Calculated properties

Calculations on beta-GaSe (P63/mmc symmetry prior to optimization) with r2SCAN+D3(BJ) yield a lattice constant a of 3.754 Å, a lattice constant c of 16.06 Å, a density of 5.039 g/cm³, a mean distance to the nearest neighbour of 2.444 Å and a shortest distance from Ga to another atom of 2.431 Å. As measured, GaSe (P63/mmc) has a = 3.75 Å (β) and a density of 5.03 g/cm³ (hexagonal). Calculations on CsKH2S2 [Pm] with r2SCAN yield a static dielectric constant of 8. With HSE06, we obtain for EuZnSi [P63/mmc] a calculated band gap of 0.0 eV. With BEEF-vdW, we obtain for cubic Sc₄Pt₄BiSb₃ [P4̄3m, No. 215] (remark: doubtful: the gap is so narrow that the bands may be inverted) an electron effective mass of 0.05 m_e. With r2SCAN+D3(BJ), we obtain for BaTiNb2O8 [P-3m1] a calculated band gap of 3.4 eV. With PBEsol, we obtain for orthorhombic GaAl₅Sb₆ [Pmm2, No. 25] a transverse speed of sound in a polycrystal of 2.569 km/s and an elastic Debye temperature of 276.3 K. With MS2, we obtain for Li2TlAlSe4 [I-4] (-3% biaxial strain in the (001) plane, other dimensions held) a calculated band gap of 2.0 eV. Calculations on AgGaPH [P3m1] with r2SCAN yield a lowest optical phonon at the zone centre (negative if imaginary) of -55.98 cm⁻¹, a mean electronic relative permittivity of 11.34 and a long-wavelength refractive index (mean over directions) of 3.368. Calculations on rhombohedral AuMnS₂ [R3̄m, No. 166] with r2SCAN (remark: doubtful: it relaxed to a cell whose proportions differ from the given one's by over 8%) yield a magnetic moment of 1.0 μB/atom. With LDA, we obtain for tetragonal BeOsPb [I4mm, No. 107] a formation energy of 0.4 eV/atom. With MACE-MPA-0 (machine-learned potential), we obtain for PdNi2AgCu2 [Cmmm] a volume of 16 Å³/atom. With r2SCAN, we obtain for WTa2VC3 [R3m] a density of states within about 0.2 eV of the Fermi level of 0.403 states/eV per atom. With r2SCAN, we obtain for rhombohedral Lu₂RuNi₃ [R3̄m, No. 166] (remark: without LO-TO splitting) a highest zone-center phonon of 286 cm-1. Calculations on triclinic ordered YClI₁.₅Br₀.₅ [P1, No. 1] with PET-OMat-S+D3(BJ) (machine-learned potential) yield a bulk modulus of 10 GPa. Calculations on trigonal Co₂Si₃ [P3̄m1, No. 164] with LDA yield a density of states within about 0.2 eV of the Fermi level of 0.306 states/eV per atom. Calculations on orthorhombic BAl₃N₃P [Amm2, No. 38] with PBEsol (remark: doubtful) yield a mean electronic relative permittivity of 6.274 and a long-wavelength refractive index (mean over directions) of 2.505.